DFT results

According to HISS, CdSiN2 in I-42d, tetragonal (at 15 gigapascals) has a calculated Eg of 4.23 eV.
At the DFT (r2SCAN) level, CdHg2Zn2Te5 in R3m, rhombohedral shows a calculated Eg of 0.34 eV.
According to LDA (VWN), Y4ZnSi3 in P4/mmm, tetragonal has a calculated Eg of 0.00 eV.
At the r2SCAN+SOC level, Mg2TiCd in P4/mmm, tetragonal (remark: not the ground state) shows a calculated Eg of 0.00 eV.